Calculated properties

| formula | symmetry | case | theory | result |
|---|---|---|---|---|
| orthorhombic NiBaO2 | Cmcm, no. 63 | - | r2SCAN+U | Ba 5p orbital occupancy per atom 5.9; barycentre of the filled part of the Ba 5p band referenced to the valence band edge E$_{v}$ -12.19 eV; Ni 3d orbital occupancy per atom 8.4; barycentre of the filled part of the Ni 3d band referenced to the valence band edge E$_{v}$ -2.46 eV; O 2p orbital occupancy per atom 5.1; barycentre of the filled part of the O 2p band referenced to the valence band edge E$_{v}$ -3.46 eV |
| PaPdGeH | P3m1, trigonal | - | r2SCAN meta-GGA | ΔE(VB1–VB2) 0.72 eV |
| Zr$_{2}$CP | R$\bar{3}$m, rhombohedral | - | r2SCAN meta-GGA | ⟨q$_{Bader}$⟩(Zr) 1.87 e; ⟨q$_{Bader}$⟩(C) -2.11 e; ⟨q$_{Bader}$⟩(P) -1.63 e |
| TaCrCo | Amm2, orthorhombic | - | r2SCAN meta-GGA | density ρ 12.2 g/cc |
| KGd(CO$_{3}$)$_{2}$ | C2/c, monoclinic | 155Gd Mössbauer spectrum | r2SCAN meta-GGA | Gd IS (vs. SmPd$_{3}$ source) 0.61 mm/s; quadrupolar coupling constant at the Gd nucleus 3.10 mm/s; principal EFG component V$_{zz}$ at the Gd site 7.05 ×10²¹ V/m²; Gd quadrupolar asymmetry parameter η$_{Q}$ 1 |
| TiV$_{2}$Ni | P4mm, tetragonal | - | r2SCAN meta-GGA | unscreened free-carrier plasma energy ħω_p 3.32 eV; lowest principal unscreened plasma frequency 3.17 eV; lowest volume plasmon energy E$_{p}$ 15.32 eV; LSPR quality factor −ε′/ε″ (λ = 633 nm) 0.19; solar absorptivity of the opaque material 37 %; daylight transmittance of a 10 nm film 20 % |
| Cr$_{2}$SeSCl$_{2}$ | Pmm2, orthorhombic | - | r2SCAN+rVV10 shifted to the HSE06 gap | refractive index extrapolated to infinite wavelength 2.82; high-frequency dielectric constant 7.96; long-wavelength Δn 0.956; birefringence (λ = 589 nm) 0.487; photon energy hν at the 1 per micron onset of direct absorption 1.46 eV; calculated absorption onset relative to the band gap 0.10 eV |
| Pd3Au2Ga8 | Cmmm | - | r2SCAN meta-GGA | ⟨q$_{Bader}$⟩(Pd) -0.68 e; ⟨q$_{Bader}$⟩(Au) -1.04 e; ⟨q$_{Bader}$⟩(Ga) 0.52 e |
| Mg$_{2}$(BO$_{3}$)F | Pnma, orthorhombic | - | r2SCAN shifted to the HSE06 gap | refractive index extrapolated to infinite wavelength 1.57; high-frequency dielectric constant 2.46; 589 nm refractive index 1.58; long-wavelength Δn 0.042; birefringence (λ = 589 nm) 0.043; Abbe number (ν$_{d}$) 83 |
| PdPaF$_{6}$ | P$\bar{1}$, triclinic | - | r2SCAN+rVV10 | VB1–VB2 splitting in the spin channel of the VBM 0.43 eV; energy distance to the opposite-spin VBM 0.50 eV |
| Ba4AsP2 | I-42d | - | r2SCAN+rVV10 | formation energy per atom -1.25 eV atom⁻¹ |
| K2NpHfO6 | Fm-3m | - | r2SCAN+U | volume per atom 14.3 Å³/atom |
| LaGeF | Cmcm | - | r2SCAN meta-GGA | DOS at E$_{F}$ 0.20 per eV per atom |
| Y$_{2}$Rh$_{2}$Ir$_{3}$B$_{4}$ | Fmmm, orthorhombic | - | r2SCAN meta-GGA | bulk elastic modulus 221 GPa |
| Li$_{7}$Ge$_{2}$ | Cmmm, orthorhombic | - | r2SCAN meta-GGA | elastic stiffness C44 10.6 GPa; elastic stiffness C55 39.7 GPa; elastic stiffness C66 44.3 GPa |
| Ba$_{3}$Ga$_{4}$ | Immm, orthorhombic | - | r2SCAN meta-GGA | average volume of barium atoms by Bader partitioning 32.8 Å^3; average volume of gallium atoms by Bader partitioning 32.7 Å^3 |